Calculated properties

Q: What does PET-OMat-S+D3(BJ) (machine-learned potential) give for a two-dimensional structure of orthorhombic BaSeS (#63) (3L)?
A: The cleavage energy is 0.50 J/m2.